Simulation summary

PoSe₂ in C2/m was studied in r²SCAN+rVV10, where its calculated band gap equals 0.69 eV.
Within revPBE0, C₁₀F₈ in P2₁/c (at 1 GPa) is found to have a calculated band gap of 4.72 eV.
Within HSE06, LiScPdNi in F-43m is found to have a calculated band gap of 0.00 eV.
C₂₀H₁₂N₄NiS₈ in P1̄ (at 1 GPa) was studied in r²SCAN+D3(BJ), where its calculated band gap equals 0.00 eV.
Within HSE06, Np in P4/nmm (+1% biaxial strain in the (001) plane) is found to have a calculated band gap of 0.00 eV. Measurements on unstrained Np (β, P4/nmm) find a band gap of 0 eV (metallic, no gap).
Within TPSSh, In₂SSe₂ in Cc is found to have a calculated band gap of 1.75 eV.
Within DD-RSH-CAM, NbAlPb₂O₆ in Fm3̄m (-1.2% uniaxial strain along [110]) is found to have a calculated band gap of 4.43 eV.
Within HSE06, TaRb₃Se₃Te in Cmc2₁ is found to have a calculated band gap of 2.71 eV.
Within LDA, Bi₂SnGa in Fm3̄m is found to have a calculated band gap of 0.00 eV.
In₃AlMo₂Sc in Fmm2 was studied in HSE06, where its calculated band gap equals 0.00 eV.
Within r2SCAN, LaCdIn5 in P4/mmm is found to have a calculated band gap of 0.00 eV.
RuMn in Pm3̄m (on the lattice of MnFe) was studied in PBEsol, where its calculated band gap equals 0.00 eV.
Ag2HgGeSe3Te in Cm was studied in HSEsol, where its calculated band gap equals 0.27 eV.
Within HSE06, HgCdS₂ in Pna2₁ is found to have a calculated band gap of 1.29 eV.
Within HSE06, GaAl₃BP₅ in Cm (-2% uniaxial strain along [001]) is found to have a calculated band gap of 1.65 eV.
Within GW (G0W0@HSE06), InGeS₃ in C2/m is found to have a calculated band gap of 2.05 eV.
Within HSE06, Sc6SeTe8 in P3m1 (-1% biaxial strain in the (0001) plane) is found to have a calculated band gap of 0.97 eV.
Within HSE06, Hg₄Cd₂Se₃S₃ in P1 is found to have a calculated band gap of 0.65 eV.
Within optB88-vdW, CuSr₂Sb₂O₈ in C2/m is found to have a calculated band gap of 0.00 eV.
NiRu₃Si₄ in R3 was studied in PBEsol, where its calculated band gap equals 0.00 eV.
Within r2SCAN, RuCaBa₂Se₆ in I4/m (+1.2% biaxial strain in the (001) plane) is found to have a calculated band gap of 0.00 eV.
Sn₂HfSSe₅ in P3m1 (+1.5% uniaxial strain along [1-100]) was studied in r²SCAN+rVV10, where its calculated band gap equals 0.85 eV.
Within SCAN+rVV10, WO₂ in Pbcn is found to have a calculated band gap of 0.00 eV.
Within HSE06+D3, C₆H₁₀O₆ in C2 is found to have a calculated band gap of 6.16 eV.